First-principles data

RPBE//r²SCAN+rVV10 gives the reaction NiCp2 → Ni(C5H5)* + C5H5* (NiCp2 = bis(cyclopentadienyl)nickel) on bare TiN(100) (1.16 nm² cell) (remark: r2SCAN+rVV10 missed its lab check on barriers; from a constrained structure, not a true saddle; the adsorbed molecule has a nearly broken bond) an Ea from the adsorbed state of 0.28 eV.

ωB97M-V//r²SCAN+rVV10 predicts that the reaction Si-H* + HfCl4 → Si-HfCl3* + HCl on Si(100)-(2×1) surface with one NH₂ and one H per dimer and all NH₂ groups aligned on one side of the row (A = 1.18 nm² per cell) (remark: r2SCAN+rVV10 missed its lab check on barriers) has an Ea from the adsorbed state of 2.73 eV and an apparent barrier (transition state vs. separated reactants) of 0.67 eV.

HSE06-D3(BJ)//r²SCAN+rVV10 gives the reaction [C6H6N]* + WOCl4 → Cl* + [C6H6N]WOCl3 at a full inhibitor layer of aniline (bound by aniline + OH* → C6H6N* + H2O; 4.5 per nm²) on amorphous Al₂O₃ surface with an OH density of 7.2 nm⁻² (A = 1.11 nm² per cell) (remark: not checked against measurements; from a constrained structure, not a true saddle; its electronic state is in doubt; one patch of a glass that a learned potential made; the constraint may raise the top; the slab has a lower form) an Ea from the adsorbed state of 1.98 eV.

optB88-vdW//r²SCAN+rVV10 gives the reaction RuO3(OH)* + H2 → (RuO3(OH)·H2)* (with its H-H bond parted) on disordered RuO2 layer on Ru(0001), with 3.8 OH per nm² (a model of ruthenium's native oxide), carrying the product of O-H* + RuO4 → O-RuO3(OH)* (1.57 nm² cell) (remark: not checked against measurements; its electronic state is in doubt; one patch of a glass that a learned potential made; the reference surface relaxed to a lower form; the surface rearranged as it relaxed) an Ea from the adsorbed state of 0.92 eV, an apparent barrier (transition state vs. separated reactants) of 0.93 eV and an adsorbed-product state energy with respect to the isolated reactants of -1.66 eV.

rev-vdW-DF2//r²SCAN+rVV10 predicts that the reaction Co(CO)2* + H2 → CoH(CO)2* + H* (with that H on an atom that held the fragment) on amorphous SiO2 with 4.1 OH per nm², carrying the product of O-H* + CoCp(CO)2 → O-Co(CO)2* + CpH (1.45 nm² cell) (remark: not checked against measurements; a higher saddle may lie on the way; a lower path may exist; one patch of a glass that a learned potential made; other bonds change too; the precursor's own reaction is doubtful; the slab has a lower form) has an Ea from the adsorbed state of 0.76 eV and an apparent barrier (transition state vs. separated reactants) of 0.73 eV.

optB88-vdW//r²SCAN+rVV10 predicts that the reaction C2H5S* → C2H4 + SH* at a full inhibitor layer of diethyl disulfide (bound by Et2S2 → 2 C2H5S*; 2.7 per nm²) on clean (110) surface of tungsten (A = 1.48 nm² per cell) (remark: r2SCAN+rVV10 missed its lab check on layers' densities and losses) has an activation energy (E_act) of 1.57 eV and a highest barrier measured from an on-path minimum of 2.09 eV.

optB88-vdW//r²SCAN+rVV10 predicts that the reaction Ru(C6H6)(chd) → Ru(C6H6)* + chd* (Ru(C6H6)(chd) = (benzene)(1,3-cyclohexadiene)ruthenium) on bare TiSi₂(001) in the C54 phase (A = 1.57 nm² per cell) (remark: r2SCAN+rVV10 missed its lab check on barriers; from a constrained structure, not a true saddle; the adsorbed molecule has a nearly broken bond; the slab has a lower form) has an Ea from the adsorbed state of 0.72 eV.

HSE06-D3(BJ)//r²SCAN+rVV10 gives the reaction MoO2(acac)* + H2 → MoHO(OH)(acac)* on amorphous Si3N4 with 4.3 NH2 and 4.3 NH per nm², carrying the product of N-H* + MoO2(acac)2 → N-MoO2(acac)* + Hacac (A = 2.33 nm² per cell) (remark: not checked against measurements; its edge-sharing tetrahedra may be unusually reactive; one patch of a glass that a learned potential made; the precursor's own reaction is doubtful; the reference surface relaxed to a lower form; the slab has a lower form) an Ea from the adsorbed state of 1.63 eV, an apparent barrier (transition state vs. separated reactants) of 1.55 eV and an adsorbed-product state energy with respect to the isolated reactants of 0.41 eV.

r²SCAN+rVV10 gives the reaction C5H7N2* + H2O → IMe + OH* at a full inhibitor layer of 1,3-dimethylimidazol-2-ylidene (bound by IMe → C5H7N2* + ½ H2; 3.8 per nm²) on clean (0001) surface of ruthenium (A = 1.57 nm² per cell) (remark: this method missed its lab check on layers' densities and losses) an Ea from the adsorbed state of 1.28 eV, an apparent barrier (transition state vs. separated reactants) of 0.75 eV, an adsorbed-product state energy with respect to the isolated reactants of 0.18 eV, a reaction energy including product desorption, relative to the separated reactants of 2.08 eV, an annealed-surface reaction energy, separated reactants to separated products of 1.43 eV and a byproduct desorption energy, E_des of 1.90 eV.

optB88-vdW//r²SCAN+rVV10 predicts that the reaction C4H9S* → C4H8 + SH* at a full inhibitor layer of butanethiol (bound by BuSH → C4H9S* + ½ H2; 5.6 per nm²) on clean (110) surface of copper (A = 1.08 nm² per cell) (remark: r2SCAN+rVV10 missed its lab check on layers' densities and losses; other bonds change too) has an activation energy (E_act) of 1.68 eV.

optB88-vdW//r²SCAN+rVV10 predicts that the reaction Ru(dmbd)(CO)3 → Ru(dmbd)(CO)2* + CO (Ru(dmbd)(CO)3 = tricarbonyl(2,3-dimethylbutadiene)ruthenium) on surface-hydroxylated (1̄11)-oriented monoclinic HfO₂ carrying 2.3 terminally bound and 2.3 bridged OH per nm² (A = 1.31 nm² per cell) (remark: r2SCAN+rVV10 missed its lab check on barriers) has an Ea from the adsorbed state of 1.44 eV and an apparent barrier (transition state vs. separated reactants) of 0.36 eV.

HSE06-D3(BJ)//r²SCAN+rVV10 predicts that the reaction Ru(C5H5)* + H2 → RuH(C5H5)* + H* (with that H on an atom that held the fragment) on amorphous TiO2 with 4.1 OH per nm², carrying the product of O-H* + RuCp2 → O-Ru(C5H5)* + CpH (1.46 nm² cell) (remark: not checked against measurements; a lower path may exist; includes a rearrangement of the surface; one patch of a glass that a learned potential made) has an Ea from the adsorbed state of 1.18 eV.

optB88-vdW//r²SCAN+rVV10 predicts that the reaction O-H* + Mo(PhEt)2 → O-Mo(PhEt)(PhEt·H)* (Mo(PhEt)2 = bis(ethylbenzene)molybdenum) on amorphous MoO₃, OH coverage 4.1 nm⁻² (native MoOx model) (A = 1.46 nm² per cell) (remark: r2SCAN+rVV10 missed its lab check on barriers; a higher saddle may lie on the way; a lower path may exist; one patch of a glass that a learned potential made; other bonds change too) has an Ea from the adsorbed state of 1.68 eV and an apparent barrier (transition state vs. separated reactants) of -1.13 eV.

optB88-vdW//r²SCAN+rVV10 gives the reaction Cl* + PH2(tBu) → H* + PH(tBu)Cl (PH2(tBu) = (tert-butyl)phosphine) on Si₀.₅Ge₀.₅(100)-2×1 surface with one chlorine atom bonded to each end of every dimer (A = 1.22 nm² per cell) (remark: r2SCAN+rVV10 missed its lab check on barriers; a lower path may exist; a lower, reacted state exists; one random arrangement of the alloy) an Ea from the adsorbed state of 1.95 eV.